We ran DFT-HSE06 on the (010) monoclinic LiLa2SbO6 surface (P2_1/c) (5.7 Å film) and found that its calculated band-gap energy is 3.9 eV. We ran TASK on a neutral cesium vacancy in rhombohedral CsCrSe2 (R-3m) (52-atom cell) and found that its total magnetic moment per cell is 38 Bohr magnetons and its maximum local spin moment is 3.586 Bohr magnetons. We ran DFT-r2SCAN on tetragonal FeRhNi6 (P4/mmm) and found that its average DOS within approximately ±0.4 eV of the Fermi level is 0.971 states/eV per atom, its near-E_F spin polarization is -68.02 % and its maximum local spin moment is 3.205 Bohr magnetons. When the (311) β1-Ni3Si surface (7.3 Å film) is calculated with DFT-PBEsol, the average DOS within approximately ±0.2 eV of the Fermi level is 0.935 states/eV per atom. We ran r²SCAN+SOC on the (10-10) surface of Hf2ZrC2N (P-3m1) (5.6 Å film) (remark: doubtful: it includes the strain energy of another functional's geometry) and found that its surface energy is 3.9 J/m2. We ran DFT-PBEsol on orthorhombic Ni4Au3Al (Fmmm) (remark: doubtful: the average over energy may be far from the value at the Fermi level itself, and can even change the other way) and found that its average DOS within approximately ±0.4 eV of the Fermi level is 0.852 states/eV per atom. We ran r²SCAN+SOC on a neutral In interstitial in Y6RhIn2 (P-62m) (27-atom cell, from the pure elements) (remark: doubtful: it includes the strain energy of another functional's geometry) and found that its formation energy E_f is 0.0 eV. When C substituting for Si in ZrSiO4 (I41/amd) (25% C) is calculated with DFT-PBEsol, the calculated max. energy gap near E_F is 4.225 eV and the calculated energy gap between occupied and unoccupied states is 4.225 eV. As measured, undoped ZrSiO4 (body-centred tetragonal, I41/amd) has a band gap of 6.5 eV (approximate experimental value). We ran DFT-PBEsol on cadmium substituting for zinc in a sheet of ZnMoO4 (1 in 6) and found that its substitution energy is 0.7 eV. When monoclinic Ca3Zn8In3 (C2/m) is calculated with DFT-PBEsol, the average DOS within approximately ±0.4 eV of the Fermi level is 0.381 states/eV per atom. When Sb substituting for Ru in Ti4RuAlN2 (P-6m2) (1 in 4) is calculated with r²SCAN+SOC (remark: doubtful: it includes the strain energy of another functional's geometry), the substitution energy is -0.3 eV. We ran DFT-PBEsol on monoclinic SrCoTeO5 (C2/c) and found that its formation energy from the elements is -1.6 eV per atom. When a neutral Fe interstitial in Zr2FePtSb2 (I-42d) (24-atom cell, from the pure elements) is calculated with DFT (LDA) (remark: doubtful: it includes the strain energy of another functional's geometry), the formation energy E_f is 1.7 eV. When rhombohedral SrLaAsS (R3m) is calculated with DFT-PBEsol (remark: doubtful), the low-frequency dielectric constant is 23. We ran DFT-HSE06 on the (10-10) hexagonal CaZnIn surface (P-62m) (18.8 Å film) and found that its calculated band-gap energy is 0.0 eV. We ran DFT-PBEsol on a (0001) film of Fe2Co3 (about 8 Å thick ({111} on the underlying cubic axes), with Ni for the outermost Co) and found that its mean nearest-neighbour distance is 2.328 Å, its thickness between the outermost atoms is 6.885 Å and its separation between a replacement atom and the closest atom in the rest of the thin film is 2.250 Å. We ran DFT-PBEsol on a neutral iron vacancy (site 2 of 3) in tetragonal Fe3Co (I4/mmm) (32-atom cell) and found that its average DOS within approximately ±0.4 eV of the Fermi level is 0.840 states/eV per atom, its near-E_F spin polarization is -4.23 %, its total magnetic moment per cell is 70.15 Bohr magnetons and its maximum local spin moment is 2.602 Bohr magnetons. We ran HSE12 on the (010) monoclinic Sr2AuIn3 surface (Cm) (7.3 Å film) and found that its calculated band-gap energy is 0.0 eV. When rutile GeO2 (P4_2/mnm) is calculated with SCAN, the strong optical absorption onset E_onset at 10 μm⁻¹ is 4.742 eV, the 589 nm reflectivity is 11.58 %, the optical constant n at 589 nm is 2.031, the absorption index k at 589 nm is 0.000, the optical constant n at 193 nm is 2.295 and the absorption index k at 193 nm is 0.297. As measured, it has a refractive index of 2.05 (tetragonal, rutile). We ran PET-OMat-S (machine-learned potential) on indium substituting for mercury in orthorhombic MgHgTe2 (Pmn2_1) (1 in 8) and found that its substitution energy is -0.3 eV. When ScInSe2 (R3m) is calculated with DFT-r2SCAN, the unit cell dimension a is 3.903 Å, the c is 23.31 Å, the mass density is 5.145 g/cc, the mean nearest-neighbour distance is 2.852 Å and the average distance between Se and its 3 nearest neighbours is 2.725 Å. When monoclinic Sb3AsTe3 (Pm) is calculated with optB88-vdW (remark: doubtful: it includes the strain energy of another functional's geometry), the ΔH_mix relative to Sb4Te3 (R-3m) and As4Te3 (R-3m) is 1.966 meV atom⁻¹. When a neutral tellurium-on-lead antisite defect (site 7 of 7) in monoclinic Pb7Se3Te4 (Cm) (42-atom cell) is calculated with DFT-HSE06, the calculated max. energy gap near E_F is 0.354 eV, the calculated energy gap between occupied and unoccupied states is 0.354 eV, the total magnetic moment per cell is 2 Bohr magnetons and the maximum local spin moment is 0.729 Bohr magnetons. When the (100) tetragonal Ta4Co5 surface (I4/mmm) (12.0 Å film) is calculated with WC, the average DOS within approximately ±0.2 eV of the Fermi level is 0.976 states/eV per atom.